First-principles data

formula & space group & case & functional & remark & result \\
\hline
reaction Ti(N(CH3)2)3Cp(NH)* → Ti(N(CH3)2)3(Cp)* + NH* on N/Ti-terminated TiN(100) & - & - & harmonic transition-state theory on r2SCAN+rVV10//rev-vdW-DF2 & the same calculation in rev-vdW-DF2 missed its lab check on barriers; a much lower path may exist & log10 k$_{f}$(200 °C) in s⁻¹ -6.5; log10 k$_{f}$(300 °C) in s⁻¹ -2.5; log10 k$_{f}$(400 °C) in s⁻¹ 0.3; log10(k$_{rev}$/s⁻¹) at 300 °C, per site at unit coverages 2.3 \\
Zn$_{0.67}$Mg$_{0.33}$O:Sc with compensating cation vacancies, layered hexagonal with the layers fixed flat, cation-site fractions 8.33% Sc and 4.17% vacant & - & stress-free, one quasi-random Zn26Mg16Sc4O48 cell & DFT-r2SCAN & not checked against measurements & lattice parameter a 3.462 Å; lattice constant c 4.364 Å \\
H_i near the SiO$_{2}$/Al$_{0.25}$Ga$_{0.75}$N interface, both polar faces of Al$_{0.25}$Ga$_{0.75}$N & - & 1.5 Å into the amorphous SiO2 from interface 1, the metal face, (0001), of Al0.25Ga0.75N against SiO2, bonded to 1 N at charge +1, bonded to 1 Al at charge -1, Fermi level at the VBM of Al0.25Ga0.75N, against H2 molecules & DFT-HSE06 & one site in one model; its depth differs with its charge; not checked against measurements & defect formation energy in charge state +1 -1.89 eV \\
quartz (SiO$_{2}$) & P3$_{2}$21 & Al-for-Si substitution paired with the Na interstitial (Al$_{Si}$–Na$_{i}$), charge 0, atom: O with 1 Si at 1.59 Å, 1 Al at 1.76 Å and 1 Na at 2.16 Å, 1.8 Å from the defect & r2SCAN ΔSCF & such values missed their lab check & O 1s binding energy shift with respect to the pristine bulk -0.95 eV; initial-state component of the oxygen 1s XPS chemical shift, referenced to the defect-free host -0.86 eV; screening contribution to the O 1s binding-energy shift with respect to the pristine crystal -0.09 eV \\
amorphous oxide with a metal composition of In:Ga:Zn = 1:4:1 & - & Zn atom (bonded to 4 O; to 5 O without the defect; 3.51 Å from the defect) at an O vacancy (charge +2; the missing O was bonded to 2 Ga and 1 Zn; nearest metals Zn at 2.0 Å, Ga at 2.4 Å, Ga at 3.0 Å, Zn at 3.5 Å and In at 3.6 Å) & LAK on r2SCAN geometries & such values missed their lab check; a learned potential made the glass & ⁶⁷Zn quadrupolar coupling constant C_Q 33.2 MHz \\
gallium arsenide GaAs & - & Ga antisite on the As site paired with a Zn-for-Ga substitution (GaAs–ZnGa), charge -1, atom: As with 1 Zn at 2.39 Å and 3 Ga at 2.44 to 2.46 Å, 2.4 Å from the defect & DFT-r2SCAN & - & net Bader charge on As in the ground state -0.69 e; As Bader charge variation ΔQ with respect to the perfect lattice -0.02 e \\
β-Si3N4 & P63/m & Hf on Si's site next to Mg on Si's site, net spin 0 μB at charge 0 and 1 μB at charge -1 & DD-r2SCAN + one-dimensional multiphonon theory with HSE06 coupling & one vibration describes it poorly; other routes probably dominate; such values missed their lab check badly, and real capture can be far faster & direct multiphonon-emission cross section for valence-band hole capture at 300 K, q = -1 1.1e-15 cm² \\
C & Fd-3m & S on C's site at the 90° Shockley partial, Burgers vector 1/6⟨112⟩, line along ⟨110⟩, glide plane (111), core structure: glide set, with the double-period reconstruction, one defect per 10.1 Å of line & DFT-r2SCAN & this method missed its lab check in Si & defect–dislocation binding energy at E$_{F}$ = E$_{V}$ + 0.01 eV, positive for attraction 1.76 eV; defect–dislocation binding energy at E$_{F}$ = E$_{V}$ + 3.88 eV, positive for attraction 5.97 eV \\
bare, unpassivated (-111) surface of the monoclinic polymorph of HfO$_{2}$ & - & C atom (in C2H6N; bonded to 3 H and N; one of 2 alike) of the adsorbed product of the step Sn(NMe2)4 → Sn(NMe2)3* + NMe2*, coverage 0.76 per nm² & HSE06 ΔSCF on r2SCAN+rVV10 geometries & not checked against measurements; the product may have lower forms & C 1s core-level shift relative to C bonded to 3 H and N in gas-phase Sn(NMe2)4 -1.01 eV \\
cleavage of the Y-O bond in Y(OH)$_{2}$(H$_{2}$O)-OSi(OH)$_{3}$ (a model cluster for Y silicate) by aqueous H$_{3}$PO$_{4}$ & - & 3 further explicit waters, etchant at 1 mol/L, a path on which the metal first binds the new group & PBE0-D3(BJ)/SMD//B3LYP-D4 & this method missed its lab check; the metal has fewer neighbors than in many solids, so may react far more easily than its film; the metal may hold too few waters; ωB97M-V's barriers on metals are below measured ones; forms with a further bridge, which can be much lower, were left out & Gibbs energy of activation at 25 °C taken as the largest increase from the reactants or any preceding minimum 40.6 kJ mol⁻¹ \\
tantalum nitride Ta$_{4}$N$_{3}$ & I4/mmm & In-for-N substitution (InN), vacancy-ordered rock-salt structure, the lowest of the inequivalent sites & DFT-r2SCAN & - & In Bader charge -0.94 e; magnetic moment on the In atom 0 Bohr magnetons; defect relaxation volume 20.1 Å³; nearest In–Ta separation 2.50 Å; nearest In–N separation 3.11 Å \\
amorphous In-Ga-O with In:Ga = 1:2 & - & Ga atom (neighbours O at 1.83, 1.83, 1.87, 1.97 and 2.32 Å; nearest metal Ga at 2.93 Å), defect-free, quenched sample 6 & LAK ΔSCF on r2SCAN geometries & not checked against measurements; a learned potential made the glass & Ga 2p core-level shift (CLS) from the mean Ga binding energy in the pristine film 0.11 eV \\
Si(111)–SiO$_{2}$ interface model 2 & - & Si atom (bonded to 3 Si at 2.37 to 2.38 Å; 0.0 Å from the defect's centre; 1.2 Å into the Si from the interface) at a Si dangling bond (backed by three Si, a centre of the Pb family) (charge -1; 1.2 Å into the Si from the interface) in a stack & PBEsol ΔSCF on HSE06 geometries & atoms' shifts narrowly missed their lab check; one small model of the interface; the frozen core made Si's shifts 12% too large in test molecules & Si 2p chemical shift relative to the same atom in the absence of the defect -1.30 eV; initial-state component of the Si 2p CLS vs. the same atom in the defect-free cell -1.05 eV; final-state (screening) contribution to the Si 2p binding energy shift relative to the same atom in the defect-free structure -0.25 eV \\
fluorinated bixbyite In$_{2}$O$_{3}$(111), F areal density 3.4 × 10¹⁴ cm⁻² & - & reaction In* + 3 F* + en(g) → In vacancy + InF3(en)(g) (en = ethylenediamine) at a top In atom (originally bonded to 3 O and 3 F), 1.78 nm² cell & HSE06-D3(BJ)//r2SCAN+rVV10 & not checked against measurements & overall reaction energy per removed atom 4.03 eV \\
amorphous In-Ga-O with In:Ga = 3:1 & - & O atom (bonded to 3 In and 1 Ga at 1.90 to 2.34 Å), defect-free, quenched sample 6 & r2SCAN with semicore states & such values missed their lab check; a learned potential made the glass & ¹⁷O C_Q 1.92 MHz \\
the reaction Mo(PF3)6* → Mo(PF3)5* + PF3* on Mo(110) precovered with 4.6 N per nm² & - & 1.75 nm² cell & harmonic transition-state theory on RPBE//rev-vdW-DF2 & the layer rearranges into a higher form than its reference, and a lower one may exist; the search may have missed a lower arrangement of the layer; only an estimate, as no saddle converged & log10(reaction probability per collision from the gas) at 300 °C, site blocking by the layer ignored -33.3 \\
gas-phase dissociative ionization e⁻ + Se(NEt2)(OH) → Se(NEt2) + OH⁺ + 2 e⁻ & - & - & r2SCAN-D4//ωB97X-D3(BJ) & not checked against measurements & E$_{th}$ (thermochemical, 0 K) 15.43 eV \\
(100)-cut slab of B1-GaN (Fm-3m) with 8 cationic layers and vacuum on both sides & - & 2×2 cell, with 2 HF taken up on each face per 36 Å² cell & r2SCAN+rVV10 & not checked against measurements; the film left that phase as it relaxed, and what it became depends on the search & cation-plane spacing d(1–2), numbered from the outermost plane, mean of top and bottom 2.742 Å; cation-plane spacing d(2–3), numbered from the outermost plane, mean of top and bottom 2.710 Å; cation-plane spacing d(3–4), numbered from the outermost plane, mean of top and bottom 2.703 Å; cation-plane spacing d(4–5), numbered from the outermost plane, mean of top and bottom 2.703 Å \\
the first intermediate in the aqueous oxidation of the Si-Si bond of SiF3-SiH2OH (a cluster model of silicon) by H2O2 & - & 3 further explicit waters, etchant at 1 mol/L, multistep oxidation; at this point: adduct & ωB97M-V/SMD//B3LYP-D4 & - & Wiberg bond order (WBO) of the silicon–silicon bond to the leaving group 0.87; IAO charge on the central Si atom 1.60 e; leaving Si atom charge (IAO) 0.79 e; WBI(Si–O, new bond) 0.30 \\
the reaction AlCl3* → AlCl2* + Cl* on Al/Ni-terminated NiAl(110) precovered with 2.4 dmap per nm² & - & 1.64 nm² cell, dmap: 1-dimethylamino-2-propoxide & harmonic transition-state theory on RPBE//rev-vdW-DF2 & the layer has a lower arrangement that the search missed; the saddle has no imaginary mode on a rigid slab; the layer rearranges into a higher form than its reference, and a lower one may exist; may be too fast, as any rise to the separated fragments isn't counted & log10 k$_{f}$(200 °C) in s⁻¹ 11.6; log10 k$_{f}$(300 °C) in s⁻¹ 11.8; log10 k$_{f}$(400 °C) in s⁻¹ 11.9 \\
hydroxylated monoclinic ZrO2(-111), with 4.5 bridging OH per nm² & - & band of the bend of OH bonded to Hf and Zr (mixed with the bend of OH bonded to Hf and two Zr; the highest in wavenumber of 3 such; one mode per cell) at the reacting site after the step O-HfCl3* + H2O → O-HfCl2(OH)* + HCl (earlier: HfCl4 binds at O-H and loses Cl as HCl), 1.3 nm² cell & DFT-PBEsol & not checked against measurements; the product may have lower forms; rough, from few k-points & IR band intensity per simulation cell (sum over both field directions parallel to the surface) 60 km/mol \\
a 3-atom Pd cluster on monolayer 1T-SnS2 & - & - & r2SCAN+rVV10 & this method missed its lab check; reactions weren't searched for, so a lower one may exist & energy of the surface-bond-breaking configuration relative to the lowest-energy intact configuration -1.20 eV \\
gallium and yttrium co-doped AlN, hexagonal BN-like polymorph with planarity enforced, 8.33% and 8.33% of cation sites respectively & - & stress-free, one quasi-random Al40Ga4Y4N48 cell & r2SCAN+rVV10 & - & effective coordination number of N 4.4; average bond length l$_{av}$ of N 1.968 Å \\
gas-phase reaction NbCl$_{5}$(C5H5N) → NbCl$_{4}$(C5H5N) + Cl & - & py: pyridine & ωB97M-V//ωB97X-D3(BJ) & not checked against measurements & 0 K bond dissociation energy 2.79 eV \\
amorphous oxide with a metal composition of In:Ga:Zn = 5:1:6 & - & O atom (bonded to 1 In, 1 Ga and 2 Zn; 3.01 Å from the defect) at an O vacancy holding one H (charge -1; as H on metal; the missing O was bonded to 4 Zn; nearest metals Zn at 1.8 Å, Zn at 1.9 Å, Zn at 2.1 Å, Zn at 2.1 Å and Ga at 3.5 Å) & HSE06 on r2SCAN geometries & such values missed their lab check; a learned potential made the glass; it may ionize in a larger cell; metals trap two of the electrons, and in HSE06 such forms are almost never as stable as charge +1 & ¹⁷O C_Q 1.89 MHz \\
W(110) (clean) & - & band of the antisymmetric deformation of CH3 bonded to C (2 modes per cell) at the reacting site after the step EtSH → SEt* + H* (EtSH dissociates at a bond to H), 1.1 nm² cell & r2SCAN+rVV10 & such values missed their lab check in r2SCAN+rVV10; the product may have lower forms & lowest harmonic normal-mode frequency within the band 1466 cm-1; harmonic frequency ω of the band's highest-frequency mode 1478 cm-1 \\
the gas-phase oxidative addition Cu(acac) + N2H4 → Cu(acac)(NH2)2 & - & acac: acetylacetonate & ωB97M-V//ωB97X-D3(BJ) & this method missed its lab check on transition metals' reaction enthalpies & H(products) − H(reactants) at 298 K -23.6 kJ mol⁻¹; Δ$_{r}$G(100 °C, 1 bar) 40.1 kJ mol⁻¹; Δ$_{r}$G(200 °C, 1 bar) 57.0 kJ mol⁻¹; Δ$_{r}$G(300 °C, 1 bar) 73.6 kJ mol⁻¹; Δ$_{r}$G(400 °C, 1 bar) 89.9 kJ mol⁻¹ \\
Ru_1 on monolayer MoSe$_{2}$ & - & - & r2SCAN+rVV10 & - & nearest Se neighbor distance at the minimum-energy binding site 2.35 Å; h$_{ad}$ at the global-minimum site (zero at the clean surface's outermost atom) 1.21 Å; Bader charge at the most stable site 0.23 e; absolute Hirshfeld spin moment of the adatom at its most stable site 1.35 Bohr magnetons \\
amorphous In-Zn-O with In:Zn = 1:2 & - & O atom (bonded to 4 Zn; 1.80 Å from the defect) at interstitial H (charge -1; as a hydroxyl; nearest metals Zn at 2.2 Å, Zn at 2.2 Å, Zn at 2.6 Å, In at 2.7 Å and In at 2.9 Å) & DFT-r2SCAN & not checked against measurements; a learned potential made the glass; it may ionize in a larger cell; metals trap two of the electrons, and in HSE06 such forms are almost never as stable as charge +1; without the cell's charged background, about 0.2 eV higher per unit of positive charge; with the core hole its sign may differ & initial-state O 1s core-level binding energy shift relative to the O average in the defect-free film 0.36 eV; initial-state contribution to the O 1s binding energy shift, referenced to the same atom with no defect present 0.54 eV \\
polar orthorhombic (Pca21) Hf0.5Zr0.5O2 with Ba on 3.12% of the cation sites and compensating vacancies on 1.56% of the O sites & - & (111) film at -1% biaxial strain, one quasi-random Zr16Hf15BaO63 cell & r2SCAN+rVV10 & - & Q$_{Bader}$(Ba), mean 1.52 e \\
HfZrO4 & P21 & Pb on Zr's site, an ordered alloy & r2SCAN with HSE06 band edges & a further charge may be stable & highest stable charge state 0.00 e; minimum stable charge state -2 e \\
amorphous In-Ga-Zn oxide (In:Ga:Zn = 4:1:1) & - & In atom (bonded to 5 O; 3.57 Å from the defect) at an O vacancy (charge +2; the missing O was bonded to 3 In and 1 Ga; nearest metals Ga at 2.3 Å, In at 2.6 Å, In at 2.6 Å, In at 2.6 Å and Zn at 2.7 Å) & LAK on r2SCAN geometries & such values missed their lab check, which had only other elements; a learned potential made the glass & ¹¹⁵In quadrupole coupling C_Q (eQV_zz/h) 185 MHz \\